DFT results

1. tantalum tungsten selenide TaWSe₄ (C2/m, #12), atomically thin sheet, 1-layer-thick film: optB88-vdW cleavage energy 0.42 J/m²
2. InSbSTe₂ (R3m, #160), atomically thin sheet, 3-layer: PET-OMat-S+D3(BJ) (machine-learned potential) cleavage energy 0.43 J/m²
3. rhombohedral antimony selenide, atomically thin sheet, 3-layer: PBE+D3(BJ) cleavage energy 0.43 J/m²
4. lithium gold iodide LiAuI₄ (P2₁/c, #14), atomically thin sheet, 1-layer-thick film: r²SCAN+D3(BJ) cleavage energy 0.23 J/m²